{"compound": "Hf3Ir2Si3", "space_group": "Cmcm", "method": "PBE", "net spin moment [Bohr magnetons per atom]": 0.00}